First-principles data

| Compound | System | Theory | Remark | Result |
|---|---|---|---|---|
| gaseous Fe(CO)2(NO)2 | name: dicarbonyldinitrosyliron | ωB97M-V//ωB97X-D3(BJ) | spin-contaminated | proportion of C 2p character in the vertically ionised molecular orbital 12 %; proportion of O 2p character in the vertically ionised molecular orbital 10 %; rms radius of the hole orbital for vertical ionization 1.4 Å |
| gaseous Zn(dmp)2 | name: bis(3-dimethylaminopropyl)zinc | ωB97M-V//ωB97X-D3(BJ) | - | proportion of C 2p character in the vertically ionised molecular orbital 79 %; proportion of H 1s character in the vertically ionised molecular orbital 8 %; proportion of C 2s character in the vertically ionised molecular orbital 7 %; proportion of the orbital losing an electron on vertical ionization that is not described by the free atoms' occupied shells 4 %; rms radius of the hole orbital for vertical ionization 2.2 Å |
| gaseous SnCl3(hfac) | name: trichloro(hexafluoroacetylacetonato)tin | ωB97M-V//ωB97X-D3(BJ) | - | proportion of C 2p character in the vertically ionised molecular orbital 54 %; proportion of O 2p character in the vertically ionised molecular orbital 37 %; proportion of Cl 3p character in the vertically ionised molecular orbital 5 %; rms radius of the hole orbital for vertical ionization 1.9 Å |
| gaseous Ti(CH2Ph)Cl3 | name: (benzyl)trichlorotitanium | ωB97M-V//ωB97X-D3(BJ) | - | proportion of C 2p character in the vertically ionised molecular orbital 80 %; proportion of Ti 3d character in the vertically ionised molecular orbital 11 %; proportion of Cl 3p character in the vertically ionised molecular orbital 4 %; rms radius of the hole orbital for vertical ionization 2.3 Å |